Calculated properties

At the r2SCAN+SOC level, the (001) surface plane of tetragonal WSi₂ (space group I4/mmm, No. 139) (7.8 Å thin film) shows a WF of 4.62 eV. Experimentally, WSi2 (I4/mmm) has a work function of 4.7 eV (300 K).
According to GGA-PBEsol, the (010) surface plane of monoclinic Si₄C₃Ge (space group Cm, No. 8) (4.8 Å thin film) (remark: doubtful) has a WF of 5.12 eV.
At the LDA level, the (10-10) surface plane of hexagonal SnKAs (space group P6₃mc, No. 186) (3.6 Å thin film) shows an ionization potential (IP) of 4.41 eV.
At the HSE06@PBE level, a neutral sodium-on-lithium antisite (NaLi) in trigonal Ta₂LiNaO₄ (space group P-3m1, No. 164) (-0.8% biaxial strain in the (0001) plane, 32-atom supercell) shows a calculated widest DOS gap near the Fermi level EF of 2.507 eV and a calculated energy of the lowest unoccupied state relative to the highest occupied state of 2.507 eV.
According to LDA, 1T-TaS₂ (space group P-3m1, No. 164) has a density of states within about 0.2 eV of the Fermi energy of 0.447 states/eV per atom and an average Fermi velocity of 5.811 10⁵ m/s.
According to GGA-PBEsol, Ni2AsBi (space group P-6m2) has a K0 of 124 GPa.
According to GGA-PBEsol, germanium substituting for nitrogen (GeN) (site 2 of 4) in monoclinic Al₄ScYN₆ (space group Cm, No. 8) (1/18 substitution) has a total magnetic moment per cell of 0.998 μ_B and a max. atomic spin moment ms of 0.272 μ_B.
At the HSE level, tin substituting for indium (SnIn) (next to 1 In and 3 S) in trigonal GaIn₃Se₃S (space group P3m1, No. 156) ((0001) biaxial strain ε∥ = -2% (ordered-cell indexing), 8.33% Sn) shows a calculated widest DOS gap near the Fermi level EF of 1.081 eV and a calculated energy of the lowest unoccupied state relative to the highest occupied state of 0.000 eV.